Relaxed structures from a DFT study of these cases:
- bis(ethylcyclopentadienyl)ruthenium adsorbed on a full inhibitor layer of aniline (bound by aniline → aniline*; 1.3 per nm²) on bare Ir(111)
- the reaction Ru(EtCp)2 → Ru(EtCp)* + EtCp* (Ru(EtCp)2 = bis(ethylcyclopentadienyl)ruthenium) at a full inhibitor layer of aniline (bound by aniline → aniline*; 1.3 per nm²) on bare Ir(111)
- bis(ethylcyclopentadienyl)ruthenium adsorbed on a full inhibitor layer of aniline (bound by aniline → aniline*; 1.3 per nm²), less one molecule per cell, on bare Ir(111)
- the reaction Ru(EtCp)2 → Ru(EtCp)* + EtCp* (Ru(EtCp)2 = bis(ethylcyclopentadienyl)ruthenium) at a full inhibitor layer of aniline (bound by aniline → aniline*; 1.3 per nm²), less one molecule per cell, on bare Ir(111)

They can include metastable forms and reference structures, such as a clean host or a free molecule. Learned potentials proposed many of the starting structures, and made any amorphous part.

A slab (C20H25Ir100NRu), relaxed in r2SCAN+rVV10 with the first 50 atoms held:
147
Lattice="13.5546 0 0 -6.7773 11.7386 0 0 0 27.5" pbc="T T F"
Ir 0 1.565 6
Ir 2.711 1.565 6
Ir 5.422 1.565 6
Ir 8.133 1.565 6
Ir 10.844 1.565 6
Ir -1.355 3.913 6
Ir 1.356 3.913 6
Ir 4.066 3.913 6
Ir 6.777 3.913 6
Ir 9.488 3.913 6
Ir -2.711 6.261 6
Ir 0 6.261 6
Ir 2.711 6.261 6
Ir 5.422 6.261 6
Ir 8.133 6.261 6
Ir -4.066 8.608 6
Ir -1.355 8.608 6
Ir 1.356 8.608 6
Ir 4.066 8.608 6
Ir 6.777 8.608 6
Ir -5.422 10.956 6
Ir -2.711 10.956 6
Ir 0 10.956 6
Ir 2.711 10.956 6
Ir 5.422 10.956 6
Ir 1.355 0.783 8.213
Ir 4.066 0.783 8.213
Ir 6.777 0.783 8.213
Ir 9.488 0.783 8.213
Ir 12.199 0.783 8.213
Ir 0 3.13 8.213
Ir 2.711 3.13 8.213
Ir 5.422 3.13 8.213
Ir 8.133 3.13 8.213
Ir 10.844 3.13 8.213
Ir -1.356 5.478 8.213
Ir 1.355 5.478 8.213
Ir 4.066 5.478 8.213
Ir 6.777 5.478 8.213
Ir 9.488 5.478 8.213
Ir -2.711 7.826 8.213
Ir 0 7.826 8.213
Ir 2.711 7.826 8.213
Ir 5.422 7.826 8.213
Ir 8.133 7.826 8.213
Ir -4.066 10.174 8.213
Ir -1.355 10.174 8.213
Ir 1.355 10.174 8.213
Ir 4.066 10.174 8.213
Ir 6.777 10.174 8.213
Ir 0.007 0.01 10.406
Ir 2.711 0.011 10.397
Ir 5.417 0.015 10.406
Ir 8.127 0.004 10.392
Ir 10.845 0.001 10.392
Ir -1.333 2.335 10.434
Ir 6.76 2.342 10.408
Ir 9.488 2.344 10.396
Ir 1.364 2.356 10.405
Ir 4.062 2.353 10.419
Ir -2.699 4.688 10.386
Ir 0.019 4.686 10.408
Ir 2.716 4.689 10.406
Ir 5.408 4.685 10.413
Ir 8.125 4.687 10.389
Ir -4.063 7.036 10.382
Ir -1.351 7.038 10.386
Ir 1.358 7.042 10.391
Ir 4.067 7.038 10.385
Ir 6.777 7.039 10.382
Ir -2.709 9.394 10.387
Ir -0.002 9.396 10.395
Ir 2.71 9.393 10.389
Ir 5.422 9.391 10.383
Ir 8.134 9.385 10.373
Ir -5.428 10.889 12.541
Ir -2.702 10.897 12.547
Ir -0.024 1.543 12.649
Ir 2.698 1.492 12.632
Ir 8.129 1.555 12.572
Ir 10.823 1.558 12.573
Ir -1.36 3.926 12.561
Ir 1.361 3.948 12.63
Ir 6.82 3.928 12.557
Ir 9.497 3.92 12.559
Ir -2.705 6.257 12.561
Ir -0.001 6.268 12.564
Ir 2.709 6.321 12.551
Ir 5.443 6.292 12.562
Ir 8.142 6.26 12.563
Ir -4.065 8.589 12.561
Ir -1.353 8.595 12.565
Ir 1.348 8.62 12.566
Ir 4.074 8.616 12.564
Ir 6.781 8.6 12.564
Ir 5.41 10.934 12.565
Ir 0.006 10.961 12.571
Ir 2.707 10.953 12.566
Ir 5.401 1.551 12.728
Ir 4.117 3.986 12.705
C 1.996 2.078 14.631
C 3.191 1.289 14.722
N 0.677 1.483 14.733
C 4.548 1.901 14.726
C 1.984 3.549 14.651
C 3.331 4.144 14.745
C 4.531 3.374 14.77
H 9.803 3.439 14.899
H 0.724 0.501 14.996
H 3.109 0.262 15.069
H 5.432 3.858 15.136
H 3.378 5.167 15.104
H 5.419 11.495 15.102
H -1.118 3.764 15.297
H 1.244 3.992 15.322
H 2.764 11.507 15.337
H 5.258 1.426 15.403
H 0.031 1.966 15.369
C 10.298 3.493 15.864
H 7.75 5.144 16.001
C 4.885 11.596 16.041
C -1.854 3.626 16.083
C 3.465 11.582 16.16
H 7.719 2.722 16.566
Ru 10.992 1.739 16.955
C 7.552 4.823 17.027
C 9.631 3.443 17.123
H 6.471 4.825 17.184
C 8.145 3.434 17.282
H 7.848 0.445 17.44
C 5.441 11.708 17.352
C -1.636 3.648 17.496
C 3.123 11.677 17.545
H 6.49 11.727 17.608
H 7.992 5.564 17.697
H -0.683 3.746 17.995
H 1.388 10.576 18.044
C 10.643 3.535 18.135
C 1.735 11.615 18.099
C 11.131 0.022 18.28
H 7.876 3.083 18.282
H 10.47 3.523 19.202
H 11.222 0.11 19.352
C 8.392 0.375 19.533
H 8.789 1.387 19.627
H 7.35 0.384 19.856
H 2.169 11.473 20.221

A slab (C20H25Ir100NRu), relaxed in r2SCAN+rVV10 with the first 50 atoms held:
147
Lattice="13.5546 0 0 -6.7773 11.7386 0 0 0 27.5" pbc="T T F"
Ir 0 1.565 6
Ir 2.711 1.565 6
Ir 5.422 1.565 6
Ir 8.133 1.565 6
Ir 10.844 1.565 6
Ir -1.355 3.913 6
Ir 1.356 3.913 6
Ir 4.066 3.913 6
Ir 6.777 3.913 6
Ir 9.488 3.913 6
Ir -2.711 6.261 6
Ir 0 6.261 6
Ir 2.711 6.261 6
Ir 5.422 6.261 6
Ir 8.133 6.261 6
Ir -4.066 8.608 6
Ir -1.355 8.608 6
Ir 1.356 8.608 6
Ir 4.066 8.608 6
Ir 6.777 8.608 6
Ir -5.422 10.956 6
Ir -2.711 10.956 6
Ir 0 10.956 6
Ir 2.711 10.956 6
Ir 5.422 10.956 6
Ir 1.355 0.783 8.213
Ir 4.066 0.783 8.213
Ir 6.777 0.783 8.213
Ir 9.488 0.783 8.213
Ir 12.199 0.783 8.213
Ir 0 3.13 8.213
Ir 2.711 3.13 8.213
Ir 5.422 3.13 8.213
Ir 8.133 3.13 8.213
Ir 10.844 3.13 8.213
Ir -1.356 5.478 8.213
Ir 1.355 5.478 8.213
Ir 4.066 5.478 8.213
Ir 6.777 5.478 8.213
Ir 9.488 5.478 8.213
Ir -2.711 7.826 8.213
Ir 0 7.826 8.213
Ir 2.711 7.826 8.213
Ir 5.422 7.826 8.213
Ir 8.133 7.826 8.213
Ir -4.066 10.174 8.213
Ir -1.355 10.174 8.213
Ir 1.355 10.174 8.213
Ir 4.066 10.174 8.213
Ir 6.777 10.174 8.213
Ir 0.006 0.011 10.407
Ir 2.71 0.011 10.397
Ir 5.417 0.015 10.405
Ir 8.127 0.003 10.392
Ir 10.845 0.001 10.393
Ir -1.332 2.336 10.431
Ir 6.759 2.343 10.406
Ir 9.487 2.344 10.394
Ir 1.363 2.356 10.404
Ir 4.062 2.354 10.419
Ir -2.701 4.687 10.389
Ir 0.017 4.686 10.41
Ir 2.716 4.689 10.405
Ir 5.408 4.685 10.412
Ir 8.127 4.686 10.391
Ir -4.062 7.036 10.381
Ir -1.351 7.038 10.386
Ir 1.358 7.042 10.392
Ir 4.067 7.039 10.384
Ir 6.778 7.04 10.382
Ir -2.709 9.394 10.387
Ir -0.002 9.396 10.395
Ir 2.71 9.394 10.39
Ir 5.422 9.392 10.384
Ir 8.134 9.385 10.373
Ir -5.428 10.889 12.541
Ir -2.702 10.897 12.547
Ir 2.698 1.493 12.628
Ir 8.128 1.558 12.569
Ir 10.823 1.561 12.57
Ir -1.363 3.924 12.567
Ir 1.363 3.948 12.623
Ir 6.819 3.927 12.555
Ir 9.499 3.914 12.569
Ir -2.705 6.256 12.562
Ir -0.001 6.269 12.565
Ir 2.71 6.322 12.55
Ir 5.443 6.294 12.561
Ir 8.141 6.26 12.561
Ir -4.065 8.59 12.561
Ir -1.354 8.595 12.566
Ir 1.347 8.62 12.567
Ir 4.074 8.617 12.566
Ir 6.781 8.6 12.565
Ir 5.411 10.936 12.567
Ir 0.005 10.961 12.57
Ir 2.708 10.951 12.565
Ir -0.024 1.545 12.651
Ir 5.402 1.551 12.73
Ir 4.118 3.987 12.703
C 1.992 2.083 14.628
C 1.983 3.553 14.643
C 3.188 1.296 14.719
N 0.677 1.486 14.727
C 4.543 1.909 14.725
C 3.327 4.15 14.743
C 4.527 3.382 14.77
H 0.73 0.501 14.974
H 3.106 0.27 15.068
H 9.672 3.673 15.124
H 5.426 3.864 15.14
H 3.371 5.174 15.101
H 5.237 11.711 15.194
H 9.319 0.998 15.251
H -1.172 3.869 15.327
H 1.232 4.005 15.292
H 5.25 1.437 15.408
H 0.043 1.949 15.395
H 8.339 5.743 15.515
H 2.361 11.019 15.464
H -3.494 6.107 15.617
C 9.233 0.224 16.023
C 9.562 4.062 16.149
C 9.247 5.557 16.097
H 7.107 0.479 16.174
C 11.812 0.04 16.258
C -1.41 3.757 16.382
H 8.726 3.515 16.595
C 10.5 0.176 16.814
C 7.972 0.449 16.84
C 10.815 3.794 16.913
H 9.106 5.964 17.101
H -6.508 11.533 17.24
C 5.979 11.68 17.328
H 8.016 1.392 17.39
Ru 11.747 1.878 17.446
H 0.591 3.583 17.405
C -0.487 3.621 17.47
H 1.033 11.382 17.559
C 10.648 0.175 18.238
C 10.93 3.679 18.337
C 12.034 0.029 18.556
C -1.242 3.576 18.681
H 9.846 0.276 18.953
H 10.101 3.672 19.03
H 5.682 11.732 19.548
H -0.838 3.475 19.677
